Computed values

transition-state theory on r2SCAN+rVV10 gives tetrakis(dimethylamido)hafnium adsorbed on a full inhibitor layer of 1,2,4-triazole (bound by triazole → C2H3N3*; 2.7 per nm²) on W (110), bare (1.48 nm² surface unit cell, gas-phase pressure of 10 Pa) (remark: not checked against measurements; with estimated vibrations) a log10(θ) at adsorption-desorption equilibrium for the intact molecule, 250 °C, reactions ignored of -6.3.
B2GP-PLYP-D3(BJ)//ωB97X-D3(BJ) gives the gas-phase dissociative electron attachment e⁻ + Ta(NtBu)(NEtMe)2 → Ta(NEtMe)2⁻ + NtBu (remark: not checked against measurements; a ground state's spin is unsure; spin-contaminated) a 0 K thermochemical limit for the reaction of 6.25 eV.
transition-state theory on HSE06-D3(BJ)//r2SCAN+rVV10 gives tetraisopropoxohafnium adsorbed on a full inhibitor layer of acetic acid (bound by AcOH + NH2* → C2H3O2* + NH3; 4.3 per nm²) on a-Si3N4 with 4.3 NH2/nm² and 4.3 NH/nm² (simulation cell cross-section 1.16 nm²) (remark: not checked against measurements; crowded by its periodic images; one patch of a glass that a learned potential made; the slab has a lower form; with estimated vibrations) a base-10 logarithm of the rate constant for desorption of the intact molecule in s⁻¹ at 150 °C of 12.7.
GGA-PBEsol gives wurtzite AlN with Mg on 25% of the cation sites and Hf on 25% of the cation sites (stress-free, one quasi-random Al24Mg12Hf12N48 cell, single domain) (remark: the same calculation in r2SCAN+rVV10 missed its lab check) an effective d33,f of a film clamped by its substrate, along c of 26.19 pm/V.
ωB97M-V without VV10//ωB97X-D3(BJ) predicts that gaseous IrO(OH) (name: hydroxooxoiridium) has a permanent dipole moment of 3.47 D.
optB88-vdW//rev-vdW-DF2 gives Al(C2H5)F2/Al3Ta(110) (Al-terminated) (remark: the same calculation in rev-vdW-DF2 missed its lab check) a surface binding energy of the adsorbate, E_b (negative if bound) of -2.19 eV and an E_f (vs. Al(s), CH4(g), HF(g), H2(g)) of -3.74 eV.
r2SCAN+rVV10 predicts that coherently strained Fe on Pd(110) has an epitaxial strain relative to fcc (110) at the same volume per atom (positive = tensile) of 8.2 %.
PBEsol (partly with r2SCAN force constants) + T-matrix and Boltzmann transport predicts that interstitial Cu in zinc-blende InAs (F-43m) (charge +1, no free-carrier scattering, 1e20 defects/cm³) (remark: the same calculation in r2SCAN missed its lab check on dopants that give free carriers; the defect's scattering is probably a little low; the host's gap nearly or wholly closes in this functional) has a mean phonon scattering rate at 0.5 THz due solely to defect-induced IFC changes of 0.040 ns⁻¹, a mean phonon scattering rate at 1 THz due solely to defect-induced IFC changes of 4.4 ns⁻¹, a mean phonon scattering rate at 1.5 THz due solely to defect-induced IFC changes of 44 ns⁻¹ and a mean phonon scattering rate at 2 THz due solely to defect-induced IFC changes of 41 ns⁻¹.
DFT-LDA gives tetragonal P42/nmc ZrO2 with Ca substituting 3.12% of the cation sites and charge-compensating vacancies on 1.56% of the O sites (ε_xx = ε_yy = -3% referred to the polar phase's (001) plane, this phase's own lowest-energy orientation, one SQS realization, Zr31CaO63) (remark: not checked against measurements) a mean electronic dielectric constant of 5.52.
vdW-DF2 predicts that iPrNH2 adsorbed on bare Cu(111) (coverage 1.14 per nm², intact) (remark: the same calculation in r2SCAN+rVV10 missed its lab check) has an adsorption energy, negative when adsorption is favourable of -0.66 eV.
harmonic transition-state theory on optB88-vdW//rev-vdW-DF2 predicts that the reaction HI* + F* → HF* + I* on Rh(111) (remark: the same calculation in rev-vdW-DF2 missed its lab check on barriers; no saddle, as the path falls straight to the products) has a base-10 logarithm of the per-site reverse rate constant in s⁻¹ at 300 °C and unit coverages of -2.0.
r2SCAN with spin–orbit coupling predicts that rock-salt LuTe (Fm-3m, no. 225) (at the r2SCAN equilibrium geometry) (remark: without dispersion, so weakly bound layers or chains may lie too far apart; the lattice has imaginary phonons at 295 K in one or more functionals) has an average carrier speed at the Fermi level of 8.73 ×10⁵ m/s.
PBE0-D3(BJ)/SMD//B3LYP-D4 gives Ge–O bond cleavage in Ge(GeH3)3–OH (germanium cluster model) by H3PO4 in aqueous solution (3 added explicit waters, c(etchant) = 1 mol/L, along the associative path) (remark: this method missed its lab check; no saddle was found, so a constrained structure stands in for it) a ΔG‡(TS1) vs. separated reactants (Ge–O formation, 25 °C) of 52.1 kJ mol⁻¹.
RPBE ΔSCF on r2SCAN+rVV10 geometries predicts that a C atom (in C6H18HfN3; bonded to 3 H and N; one of 6 alike) of reacted Hf(NMe2)4 (split into C6H18HfN3 (on Mo and O) and C2H6N (on Mo)) on Mo(110)-(2×1) with 0.5 ML of O in threefold hollow sites (surface coverage 0.89 nm⁻²) (remark: not checked against measurements; other products may be lower) has a ΔBE(C 1s) vs. C bonded to 3 H and N in Hf(NMe2)4(g) after adding Φ of the adsorbate-free surface of -0.74 eV.
r2SCAN on r2SCAN+rVV10 geometries predicts that a surface Si atom (bonded to 3 O, and to F of the adsorbate; 1.7 Å below the adsorbate-free surface's top heavy atom) beside reacted XeF2 (split into FXe (on O) and F (on Si)) on amorphous SiO2 with 4.1 OH groups/nm² (surface coverage 0.69 nm⁻²) (remark: one small patch, and a learned potential made the glass; the surface is metastable, as it has a lower form; other products may be lower) has a Bader effective charge of silicon in the ground state of 3.23 e and a final-state Bader charge of Si, including the core-hole charge of 3.51 e.
B2GP-PLYP-D3(BJ)//ωB97X-D3(BJ) predicts that the gas-phase dissociative electron attachment e⁻ + WClBr4 → WClBr3 + Br⁻ (remark: not checked against measurements) has a 0 K thermochemical limit for the reaction of -0.95 eV.